Simulation summary

Ru (P63/mmc), Y on Ru's site at the top of the slip by 1/3[1-100] on (0001) | r2SCAN | Q_Bader(Y), site nearest the fault plane: 1.50 e | nearest-neighbour distance of Y at the site closest to the fault plane: 2.72 Å | Q_Bader(Y), far from the fault: 1.47 e | shortest bond length of Y in the bulk-like region away from the fault: 2.752 Å | ΔV_rel at a site remote from the fault plane: 9.7 Å3
free-standing (11-20) film of 4 cation layers cut from hexagonal (P-3m1) La2O3, indices defined for lattice constants 3.9, 3.9, 6.1 Å, nothing adsorbed | HSE06 on r2SCAN+rVV10 geometries (remark: not checked against measurements) | surface energy γ (mean of both faces): 1.0 J/m² | energy relative to the bulk hexagonal (P-3m1) phase: 658.8 meV per cation | size of the vacuum-level shift from one face to the other: 0.00 eV
gaseous Ga(C2H7N)H3 (C2H7N has SMILES CNC), from the crystal with space group C2/c, 4 formula units per primitive cell | rev-vdW-DF2 | dipole moment μ: 4.85 D | harmonic frequency of the softest vibrational mode: 98 cm-1 | mean bond length ⟨d(Ga–N)⟩: 2.144 Å
gaseous InH(NMe2)⁺, singlet, cation of: (dimethylamido)hydridoindium | ωB97X-D3(BJ) | central atom–ligand distance d(In–H): 1.641 Å | interatomic distance d(In-N): 1.918 Å | angle subtended at In by H and N: 180 degrees
InGaZnO₄ (P2/m, monoclinic), Sn_In-V_Ga associate, Ga and Zn ordered in rows, charge -1, spin 1/2, on the In site with 6 O at a mean 2.19 Å, about C1 symmetry, nucleus: Zn with 4 O at 1.94 to 2.00 Å, 1.97 Å from the atom with the most spin | HSE06 (remark: the sign means little, as η is near 1) | ⁶⁷Zn electric quadrupole coupling e²qQ/h: 10.9 MHz | ηQ: 0.92
free-standing (011) slab of antipolar orthorhombic (Pbca) HfO₂ with 8 cation layers, indices for (a, b, c) = (10.0, 5.2, 5.0) Å, 3 H₂O(ads) per 72 Å² on each side | r2SCAN+rVV10 (remark: this method missed its lab check) | surface energy γ (mean of both faces, relative to the crystal and free H2O at 0 K): 0.7 J/m² | energy of adsorption on the initially bare film, per H₂O (negative when energetically favoured): -2.215 eV
methyl-terminated amorphous SiO₂ with residual OH (2.8 Si-CH₃ and 1.4 OH per nm²), a model of SiOCH, reaction MeSO3H → O3SMe* + H* (by O-H scission, opening one of the surface's Si-O bonds; MeSO3H = methanesulfonic acid), slab cell with a surface area of 1.45 nm² | r2SCAN+rVV10 (remark: one patch of a glass that a learned potential made; the slab may have a lower form) | length of the new H-O bond in the product: 0.96 Å | length of the new O-Si bond in the product: 1.67 Å
tin incorporated on the aluminum sublattice at the Σ5 (310) symmetric tilt grain boundary about [001] in CsCl-type NiAl, solute coverage of 1.29 nm⁻² | PBEsol + Landauer transport (remark: the same calculation in r2SCAN missed its lab check on pure metals' clean boundaries; may not be converged) | ΔγGB (specific resistance change from the clean GB): 0.036 fΩ m² | specific resistance (resistance × area): 0.592 fΩ m² | average reflection probability R: 37.3 % | Landauer conductance per unit area: 0.6307 ×10¹⁵ S/m²
HfAl₂O₅ with an amorphous structure, reaction Hf-O + HF → Hf-F + H-O of one molecule with one Hf-O bond, at one 2.07 Å bond picked for a low product, with the attacked Hf bonded to 7 O, and the leaving O to 2 Al and 1 Hf at angles of 103° and 104° to the bond | r2SCAN+rVV10 (remark: this method missed its lab check on reaction energies; a learned potential made the glass; other bonds change too; the search is unsure in glasses with a metal; the molecule splits at another bond first; the attacked bond doesn't fully break) | energy of the product minus that of the free molecule plus the empty glass: -1.45 eV
H-covered Si(111) with one adatom bound to each topmost Si, etch step (*Si)3SiH + I(g) → (*Si)3Si• + HI(g) (I• taking H), 1.15 nm² slab model | r2SCAN+rVV10 | change in supercell dipole along the outward surface normal, from the pre-reaction surface to the post-reaction surface free of gaseous products: 0.00 e Å
tetragonal YC2 (I4/mmm) | r2SCAN + spin-orbit coupling (remark: not checked against measurements) | spin-summed Fermi surface area: 28.6 Å⁻² | Fermi velocity averaged over the Fermi surface: 10.5 ×10⁵ m/s | N(EF): 0.247 states/(eV atom)
substitutional C at a site 1.5 Å below the W(100) surface, C does not stay on-site when relaxed | rev-vdW-DF2 (remark: this method missed its lab check on pure metals; metastable, as a structure with a displaced host atom lies over 1 eV lower) | substitution energy of C for W (C referenced to gas-phase CH₄ minus 2 H₂, W to solid W): 1.64 eV | solute segregation energy (zero at the corresponding site 4.6 Å deep, negative where this site is more stable): -2.39 eV
C interstitial at the asymmetric Σ23 (5 -14 3)/(-5 -13 6) grain boundary in bcc Mo (40.5° misorientation), number 1 of 82 candidate sites, most stable first, ranked by a machine-learned force field, solute areal density 0.66 nm⁻² | LAK + Landauer transport (remark: the same calculation in r2SCAN missed its lab check on pure metals' clean boundaries) | ΔγGB (specific resistance change from the clean GB): 0.031 fΩ m² | specific resistance (resistance × area): 1.01 fΩ m² | mean electron reflection probability for incidence from the (5 -14 3) grain: 54.5 % | mean electron reflection probability for incidence from the (-5 -13 6) grain: 53.7 % | Landauer conductance per unit area: 0.5377 ×10¹⁵ S/m²
protonolysis reaction PtCl₂(CO)₂(g) + HI(g) → PtClI(CO)₂(g) + HCl(g) | transition-state theory with Eckart tunneling on ωB97M-V//ωB97X-D3(BJ) (remark: this method missed its lab check on rates) | log10 of the bimolecular rate constant in cm³/(molecule·s) at 100 °C (high-pressure limit): -21.6 | log10 of the bimolecular rate constant in cm³/(molecule·s) at 200 °C (high-pressure limit): -19.8 | log10 of the bimolecular rate constant in cm³/(molecule·s) at 300 °C (high-pressure limit): -18.7 | log10 of the bimolecular rate constant in cm³/(molecule·s) at 400 °C (high-pressure limit): -17.8
B substituting for Si at the coincidence interface of C54 TiSi2(001) with Ti-terminated TiN(111), one solute atom per 1.38 nm², matched at 7:19 surface cells, rotated by 4.2°, TiN strained by -3.1% and -3.6%, with a the shortest axis and c the longest | PBEsol (remark: not checked against measurements; an idealized interface, with no sites tried inside the TiN; the host has moments that may be an artifact; the interface was relaxed in a higher electronic state; the solute relaxes over 1 Å off that site) | lowest segregation energy, referenced to a substitutional site in bulk TiSi₂ (negative values favour segregation): -0.85 eV
a single Rh adatom at a B step (with a triangular microfacet), with Sn in every second site of its edge, of Rh(111) | transition-state theory on RPBE with PBEsol's prefactor (remark: the same calculation in r2SCAN+rVV10 missed its lab check on barriers; the adatom is metastable, as it's lower once it enters or rearranges the surface; the saddle is unconfirmed; the added element's arrangement is assumed) | single-path rate of adatom descent at the step via the hopping mechanism at 25 °C: 61 s⁻¹ | single-path rate of adatom descent at the step via the hopping mechanism at 100 °C: 7400 s⁻¹ | single-path rate of adatom descent at the step via the hopping mechanism at 250 °C: 1.8e+06 s⁻¹ | single-path rate of adatom descent at the step via the hopping mechanism at 400 °C: 3.7e+07 s⁻¹
clean (0001) face of Al₂O₃ in the alpha phase, surface Al atom (bonded to 5 O; 1.5 Å below the adsorbate-free surface's top heavy atom) beside reacted SiMe3F (split into C2H6FSi (on Al and O) and CH3 (on Al)), surface coverage 0.73 nm⁻² | PBEsol ΔSCF on r2SCAN+rVV10 geometries (remark: its lab check passed, but had no case like this; its calibration, in a metal, may not carry over; other products may be lower) | EB(Al 2p3/2) (adsorbate-free surface E_vac = 0, calibrated to one experimental line): 78.75 eV
rhombohedral AlF₃, Znᵢ | r2SCAN | nearest-neighbour Zn–F distance, charge state +2: 1.98 Å | nearest-neighbour Zn–F distance, charge state 0: 2.34 Å
CsCl-type RuAl Σ3 (112)[1-10] symmetric tilt boundary with Mn replacing Ru, solute coverage of 4.59 nm⁻² | LDA + Landauer transport (remark: the same calculation in r2SCAN missed its lab check on pure metals' clean boundaries; the solute changed the boundary's structure; what a magnetic solute adds depends strongly on the functional; may not be converged) | specific resistance of the spin-up channel: 2.53 fΩ m² | RA_↓: 3.12 fΩ m²
a-In-Zn-O (cation ratio In:Zn = 1:1), O atom (bonded to 2 In and 2 Zn; 3.23 Å from the defect) at an O vacancy (charge 0; the missing O was bonded to 3 In and 1 Zn; nearest metals Zn at 1.8 Å, In at 2.0 Å, In at 2.5 Å, In at 2.7 Å and Zn at 2.8 Å) | LAK on r2SCAN geometries (remark: such values missed their lab check; a learned potential made the glass) | C_Q(¹⁷O): -2.05 MHz
wurtzite GaN, Co_Ga, charge 0, spin 2, about Cs symmetry, nucleus: Ga with 4 N at 1.94 to 1.95 Å, 3.18 Å from the atom with the most spin, mean of 2 alike, the lower in isotropic coupling's size of 2 such | HSE06 (remark: the isotropic part lacks core polarization) | ⁶⁹Ga A-tensor eigenvalue of least magnitude: -0.30 MHz | intermediate-magnitude principal value of the ⁶⁹Ga hyperfine tensor: 0.62 MHz | principal value of A(⁶⁹Ga) with the greatest magnitude: 2.52 MHz
a-In–Ga–Zn–O with cation ratio In:Ga:Zn = 4:2:3, Zn atom (neighbours O at 1.91, 1.96, 1.99 and 2.02 Å; nearest metal Zn at 3.07 Å; 2.67 Å from the defect) at interstitial H (charge +1; as a hydroxyl; nearest metals Zn at 2.5 Å, Zn at 2.7 Å, Zn at 2.8 Å, In at 2.9 Å and Ga at 3.6 Å) | HSE06 ΔSCF on r2SCAN geometries (remark: not checked against measurements; a learned potential made the glass; without the cell's charged background, about 0.2 eV higher per unit of positive charge) | ΔEB(Zn 2p) with respect to the pristine-film Zn average: 0.43 eV
W in place of one Si atom in the top plane of the Si-terminated hexagonal MoSi2(10-11) surface | rev-vdW-DF2 | z(W) − z(top atoms of clean surface): -0.08 Å | W off-centering distance: 0.21 Å | W–Si nearest-neighbour distance: 2.48 Å | W–Mo nearest-neighbour distance: 2.48 Å | W Bader charge: 0.16 e | maximum host-atom displacement: 0.31 Å
tetragonal (P42/nmc) HfO2 with Y on 6.25% of the cation sites, compensating vacancies on 1.56% of the O sites and uncompensated vacancies on 1.56% of the O sites, stress-free, one quasi-random Hf30Y2O62 cell | r2SCAN+rVV10 (remark: the tetragonal cell is distorted, and is tetragonal only on average) | Y effective coordination number: 7.6 | average length of bonds to Y: 2.317 Å | Hf effective coordination number: 6.5 | average length of bonds to Hf: 2.130 Å | O effective coordination number: 3.4 | average length of bonds to O: 2.140 Å